Calculated properties

Formula  Space group  Case  Functional  Remark  Result
monoclinic hafnium dioxide  P21/c  Sn_Hf-v_O, charge +1, spin 1/2, on the O site with 3 Hf at a mean 2.08 Å, about C1 symmetry, nucleus: O with 3 Hf at 2.06 to 2.09 Å, 3.54 Å from the atom with the most spin  DD-PBE0 on HSE06 geometries  this charge is never the stable one; the sign means little, as η is near 1  quadrupolar coupling constant χ of oxygen-17 0.86 MHz
amorphous Al2O3 with 7.2 OH per nm², carrying the product of O-H* + WF6 → O-WF5* + HF  -  reaction WF5* + H2 → WHF4* + HF, 1.11 nm² cell  r2SCAN+rVV10  one patch of a glass that a learned potential made; the precursor's own reaction is doubtful; the slab has a lower form  d(W–H) of the new bond in the product 1.69 angstrom
Ru(10-10) slab, initially bare, with O surface coverage of 17.4 atoms per square nanometre  -  surface unit cell of 0.92 nm²  r2SCAN+rVV10  a rebuilt layer, which a real surface needn't reach; r2SCAN+rVV10's magnetism here may be an artefact  initial mean Bader charge of surface Ru later bonded to 1 added O 0.01 e; mean Bader charge of surface Ru bonded to 1 added O, after modification 0.25 e; average initial length of the Ru–Ru back bonds left unbroken by the modification, for surface Ru atoms that bond to 1 added O 2.653 angstrom; average backbond length to Ru after the modification for surface Ru bound to 1 of the added O (intact backbonds only) 2.669 angstrom
non-crystalline In–Ga–Zn oxide with [In]:[Ga]:[Zn] = 1:3:2  -  O atom (bonded to 1 In, 2 Ga and 1 Zn at 1.94 to 2.09 Å), quenched sample no. 7, free of defects  HSE06 on r2SCAN geometries  such values missed their lab check; a learned potential made the glass  ¹⁷O quadrupolar coupling constant C_Q 1.89 MHz
gas-phase ion-pair formation e⁻ + Rh(acac)(CO) → Rh(acac)⁻ + CO⁺ + e⁻  -  acac: acetylacetonato  PBE0-D3(BJ)//ωB97X-D3(BJ)  not checked against measurements; a ground state's spin is unsure  thermochemical threshold at 0 K 15.74 eV
single Rh atom on free-standing ML 1H-MoSe2 with a pair of nearest-neighbour vacant Se columns  -  at the saddle point for penetration through the sheet  r2SCAN+rVV10  -  d_⊥ from the sheet mid-plane 0.58 angstrom; electrons lost by Rh according to Bader charge analysis -0.17 e; Hirshfeld atomic spin moment, Rh 0.15 μB; total spin moment of the cell 1 μB; shortest Rh–Mo distance d_min 2.20 angstrom; shortest Rh–Se distance d_min 2.62 angstrom
Rh(acac)(CO)2* on the Rh(111) surface  -  acac: acetylacetonate  r2SCAN+rVV10//rev-vdW-DF2  the same calculation in rev-vdW-DF2 missed its lab check on binding energies; the slab's lower magnetic state isn't used  free energy of adsorption with harmonic vibrational contributions at 200 °C and 10 Pa -2.46 eV; free energy of adsorption with harmonic vibrational contributions at 300 °C and 10 Pa -2.14 eV; free energy of adsorption with harmonic vibrational contributions at 400 °C and 10 Pa -1.83 eV
a-SiO2 with an OH site density of 4.1 sites/nm²  -  inhibitor layer of 3-hexyne (bound by hexyne + H* → C6H11*), surface cell area 1.45 nm², 0.7 molecules nm⁻²  r2SCAN+rVV10  one patch of a glass that a learned potential made; the slab has a lower form; this layer may not form  vacuum-aligned highest occupied level of the slab -6.20 eV; slab CBM vs. vacuum -1.97 eV
diamond-cubic germanium  -  Ge_i center, at the measured lattice, charge +1, spin 1/2, about Cs symmetry, nucleus: Ge with 4 Ge at 2.41 to 2.55 Å, part of the defect and with the most spin  DFT-HSE06  this charge is never the stable one; the isotropic part lacks core polarization  ⁷³Ge isotropic HF parameter a -76.0 MHz; ⁷³Ge anisotropic hf coupling A_aniso (A∥ = A_iso + 2A_aniso) -20.3 MHz
one K atom on substrate-free monolayer 1H-MoS2 with a Mo-centred vacancy complex that includes all six S neighbours, three from each face  -  -  RPBE on r2SCAN+rVV10 geometries  not checked against measurements; the empty opening is metastable  E_b for penetration through the sheet, from the landing site 1.74 eV
substitutional tungsten (W_Ga) with additional fluorine near the a-Al2O3/a-InGaZnO4 heterointerface  -  in the amorphous InGaZnO4, 0.5 Å away from interface 1  DFT-HSE06  one site in one model; one charge is only metastable; the glass itself may hold the carrier; includes a wider rearrangement of the stack; this method missed its lab check  defect level (+2/+1) above E_V of a-InGaZnO4 3.21 eV
H-saturated Si(100)-2×1 (two H per dimer, one on each Si)  -  band of the rock of CH3 bonded to N (mixed with the rock of CH3 bonded to C; the lower in wavenumber of 2 such; 2 modes per cell) at the reacting site after the step Si-H* + Hf(NEtMe)4 → Si-NEtMe* + HfH(NEtMe)3, 1.2 nm² supercell  rev-vdW-DF2  not checked against measurements; the product may have lower forms  per-cell infrared absorption intensity for light polarized normal to the surface 2.1 km/mol
Ti2CN  I41/amd  Ag on N's site, an ordered alloy  optB86b-vdW on r2SCAN geometries  not checked against measurements  defect formation energy of dissolved Ag, chemical potentials set by bulk Ag and N2 7.75 eV
Heusler AlZrPd2  -  r2SCAN-relaxed structure  r2SCAN + Boltzmann transport with a constant mean free path  not checked against measurements; the lattice has imaginary phonons at 295 K in one or more functionals  orbital contribution to the transverse MR ratio (3-axis avg., B·λ = 100 T·nm) 1.5 %; orbital contribution to the transverse MR ratio (3-axis avg., B·λ = 1000 T·nm) 43 %; longitudinal orbital magnetoresistance Δρ/ρ at Bℓ = 100 T nm, averaged over three axes 0.97 %; longitudinal orbital magnetoresistance Δρ/ρ at Bℓ = 1000 T nm, averaged over three axes 15 %
slab model of the orthorhombic Pca21 ZrO2 (001) surface (free-standing, 6 cation layers)  -  polar axis along c, under +1.5% biaxial strain, clean surfaces labeled by the as-cut polarization  HSE06 on r2SCAN+rVV10 geometries  not checked against measurements  bulk energy difference ΔE (equally strained parent crystal minus unstrained monoclinic P21/c) 86.6 meV per cation
C40 molybdenum disilicide  -  K_i center  DFT-r2SCAN  the guest may have taken a host atom's site; this charge state isn't settled  d_NN(K–Si) at q = +1 2.66 angstrom; d_NN(K–Si) at q = -3 2.55 angstrom
clean Cu(111)  -  inhibitor layer of acetylacetone (enol) (bound by Hacac → C5H7O2* + ½ H2), surface cell area 1.48 nm², 0.7 molecules nm⁻²  r2SCAN+rVV10  -  work function φ 3.96 eV
Ti  P63/mmc  randomly placed interstitial O atoms, 6.2 per 100 lattice sites  DFT-PBEsol  -  typical O–O nearest-neighbor distance 3.34 angstrom; typical separation of O from its nearest Ti neighbour 2.06 angstrom; typical Ti–Ti nearest-neighbor distance 2.82 angstrom
non-crystalline In–Ga–Zn oxide with [In]:[Ga]:[Zn] = 2:1:2  -  O atom (neighbours Ga at 1.85 Å (which has 5 O), In at 2.08 Å (5 O), In at 2.24 Å (6 O), Zn at 2.31 Å (5 O)), pristine structure from quench run 2, 1 eV line broadening, absolute energy scale set by the measured peak of ZnO  r2SCAN with a full core hole  not checked against measurements; a learned potential made the glass  oxygen K-edge photoabsorption cross section at peak 1 of 3 0.86 Mb; O K-edge XAS peak cross-section (peak 2 of 3) 0.91 Mb; O K-edge XAS peak height (absolute cross section, 3rd of 3 peaks) 0.90 Mb
CuAu-I ordered GaInAs2  P-4m2  v_Ga-H_i, In and Ga in alternate (001) planes (the real alloy is mostly random), charge -2, atom: Ga with 4 As at 2.42 to 2.52 Å, 4.1 Å from the defect  r2SCAN ΔSCF  such values missed their lab check, which had only other elements; one k-point can split like atoms by about 0.3 eV  Ga 2p XPS chemical shift relative to the defect-free host -0.60 eV; Ga 2p initial-state CLS vs. defect-free bulk -0.59 eV; screening contribution to the Ga 2p binding-energy shift with respect to the pristine crystal -0.01 eV
O vacancy near the amorphous Al2O3/amorphous InGa3Zn2O8 interface  -  1.3 Å into the amorphous Al2O3 from interface 2, total charge +1, reaction: H in the O vacancy → the vacancy + H on a nearby anion  r2SCAN + transition-state theory with a kT/h prefactor  one path at one site in one model; not checked against measurements  decadic logarithm of the forward rate constant in 1/s, corrected for zero-point energy, at 125 °C -10.3; decadic logarithm of the forward rate constant in 1/s, corrected for zero-point energy, at 400 °C -0.6; zero-point-corrected log10 of the reverse reaction rate in s⁻¹ at 125 °C 5.2; zero-point-corrected log10 of the reverse reaction rate in s⁻¹ at 400 °C 8.6
hexagonal osmium (Os)  P63/mmc  free-standing (11-20) slab, 0.69 nm thick,, 5 ML, T = 300 K, I ∥ [0001]  PBEsol + non-self-consistent spin-orbit coupling on rescaled r2SCAN geometries  not checked against measurements  ballistic conductance per unit width at E − E_F = -0.2 eV 9.19 G₀/nm; ballistic conductance per unit width at E − E_F = -0.1 eV 9.54 G₀/nm; ballistic conductance per unit width at E − E_F = +0.1 eV 9.35 G₀/nm; ballistic conductance per unit width at E − E_F = +0.2 eV 8.81 G₀/nm
low-density a-InGaZnO4 (ρ = 5.24 g/cm³)  -  O atom (neighbours Ga at 1.93 Å (which has 4 O), In at 2.10 Å (5 O), Zn at 2.23 Å (4 O), In at 2.28 Å (5 O)), pristine structure from quench run 4, 1 eV line broadening, absolute energy scale set by the measured peak of ZnO  r2SCAN with half a core hole  such values missed their lab check; a learned potential made the glass  oxygen K-edge XAS onset (0.25 Mb cross-section threshold) 531.79 eV; O K-edge XAS intensity-weighted average energy (IWAE, 528–548 eV) 538.65 eV; photon energy of the 1st of 4 absorption maxima at the oxygen K edge 533.4 eV; E_peak (O K-edge XAS, 2nd of 4 peaks) 537.5 eV; O K-edge XANES peak position (peak 3 of 4) 539.4 eV; O K-edge XAS peak position (4th of 4 peaks) 542.9 eV
polar orthorhombic (Pca21) Hf0.5Zr0.5O2 with In on 12.5% of the cation sites and Nb on 12.5% of the cation sites  -  stress-free, one quasi-random Hf12Zr12In4Nb4O64 cell, single domain, axis 1 the long one and 3 along the polarization as counted from fluorite  DFT-PBEsol  not checked against measurements  elastic stiffness C11 310 GPa; elastic stiffness C22 361 GPa; elastic stiffness C33 351 GPa; elastic stiffness C23 122 GPa; elastic stiffness C13 90 GPa; elastic stiffness C12 124 GPa
pristine (100) surface of TiN  -  reaction SiH2I2 → SiH2I* + I* at a full inhibitor layer of aniline (bound by aniline → C6H6N* + ½ H2; 4.5 per nm²), 1.78 nm² surface unit cell  optB88-vdW//r2SCAN+rVV10  not checked against measurements  reaction energy before product desorption, relative to the separated reactants 0.34 eV
gas-phase dissociative electron attachment e⁻ + AlMe(hfac) → AlMe + hfac⁻  -  hfac: hexafluoroacetylacetonato  PBE0-D3(BJ)//ωB97X-D3(BJ)  not checked against measurements  thermochemical threshold at 0 K 1.32 eV
bare C54-phase TiSi2(001)  -  C atom (bonded to 2 C and F, and to Si of the surface) of intact adsorbed hexafluorobutadiene, adsorbed at a surface density of 0.64 × 10¹⁴ per cm²  RPBE ΔSCF on r2SCAN+rVV10 geometries  not checked against measurements; the thin slab distorts; the surface is metastable, as it has a lower form; at best metastable, as a reacted form is lower  core-level C 1s binding-energy shift (relative to C bonded to 2 C and F in gaseous C4F6, after adding the adsorbate-free surface's work function) -4.24 eV
substitutional nitrogen at the O site in the 180° polarization domain wall lying on (010) in Pca2_1 Hf0.5Zr0.5O2  -  with the tetragonal pattern kept and the polar layers in register, cations ordered in planes that alternate along c, at +1% biaxial strain across the polar axis, charge -1, defect at (0.25, 0.75, 0.25) of the non-polar parent's cell, 3-fold O site, one defect per 53 Å² of wall  HSE06 on r2SCAN+rVV10 geometries  not checked against measurements; uncorrected for its images' field, which can attract the wall  absolute energy difference between the two domains 0.014 eV
clean Si0.5Ge0.5(001)-(2×1) with a_in-plane = a_Si (ε = −2.0%)  -  reaction BH3(g) → BH2* + H* (dissociative adsorption; BH2 goes to the Si atom and H to the Ge atom) at the two atoms of one dimer (bare Si and bare Ge), surface cell area 2.36 nm²  RPBE//r2SCAN+rVV10  r2SCAN+rVV10 missed its lab check on barriers; one random arrangement of the alloy  E_a from the adsorbed state 0.12 eV; transition-state energy relative to the separated reactants -1.11 eV; reverse barrier 0.09 eV
Rh(CH3CH(CH2)CH3)Cl2(ads) on RhAl(110) (Al/Rh termination)  -  -  rev-vdW-DF2  -  nearest surface Al distance from adsorbate Rh 2.41 angstrom; shortest Rh_ads–Rh_surf distance 2.90 angstrom; nearest surface Rh distance from adsorbate Cl 2.42 angstrom; d(Rh–C) in the adsorbate 2.11 angstrom; d_max(C-C) within the adsorbate 1.54 angstrom; longest Rh-Cl bond length in the adsorbate 2.39 angstrom
substitutional Sn at a site 2.3 Å below the Pd(111) surface  -  -  r2SCAN+rVV10 on rescaled rev-vdW-DF2 geometries  the same calculation in rev-vdW-DF2 missed its lab check on pure metals  E_sub (Sn replacing Pd, solid α-Sn and solid Pd references) -2.53 eV; segregation energy relative to the equivalent site 4.5 Å below the surface (negative if this site is favored) -0.15 eV
CoCp2 adsorbed on hydroxylated anatase TiO2(001), with 4.7 terminal OH per nm²  -  associative (non-dissociative) adsorption at 0.78 nm⁻²  r2SCAN+rVV10  the gap nearly closes, so it's sensitive to the cell and method; the real surface's reconstruction is left out  substrate deformation energy E_def,sub 0.33 eV; adsorbate preparation energy 0.17 eV; adsorbate-surface interaction energy E_int at the adsorbed geometry -1.74 eV; non-local van der Waals contribution to the adsorption energy -0.48 eV